DFT results

We ran DFT-PBEsol on MgCu2SnS4 in I-4, no. 82 (+0.75% [001] uniaxial strain) and found that its volume is 20.3 Å³/atom. When Ca6SnGeO2 in P4/mmm (+2.4% biaxial strain in the (001) plane) is calculated with DFT-PBEsol, the strain energy per atom is 9.720 meV per atom and the avg. in-plane stress (+ = tension) is 3.020 GPa.